Formula & Space group & Method & Remark & Magnetic moment per atom [μ_B/atom] \\
\hline
Li2SiO3 & Cmc21 & PBE0 & - & 0.00 \\
CaNi2O5 & P-1 & r²SCAN+U & - & 0.00 \\
Mg1 Os2 Si2 & I4/mmm, tetragonal & r²SCAN+rVV10 & - & 0.00 \\
lead(IV) oxide & P$\bar{3}$m1, trigonal & r²SCAN+rVV10 & - & 0.00 \\
HfMo5Si4 & Amm2 & GGA-PBE & - & 0.00 \\
Ba2 Co1 Fe1 O6 & P$\bar{3}$m1, trigonal & r²SCAN+U & - & 0.00 \\
ordered Sn$_{0.5}$Ge$_{0.5}$S & Cm, monoclinic & r²SCAN+rVV10 & - & 0.00 \\
Fe1 Ir1 La1 Si2 & I$\bar{4}$m2, tetragonal & r²SCAN & - & 0.00 \\
Ga1 La1 O6 Y2 & Cmc2$_{1}$, orthorhombic & r²SCAN & - & 0.00 \\
Al1 F2 Fe1 O2 & I4$_{1}$md, tetragonal & r²SCAN+rVV10 & - & 0.00 \\
Li2IrSn & F-43m & GGA-PBE & - & 0.00 \\
O4 Ta1 Ti1 & C2/m, monoclinic & r²SCANh & - & 0.14 \\
Na(BH4)2 & Fm-3m & r²SCAN & - & 0.00 \\
Ag3 Cl6 Fe1 & P$\bar{3}$1m, trigonal & r²SCAN+rVV10 & - & 0.00 \\
Ru2TiSb & I4/mmm & r²SCAN & - & 0.00 \\
Eu1 O6 Sr1 Ti2 & Cmmm, orthorhombic & r²SCAN & the magnetic order is undecided & 0.70 \\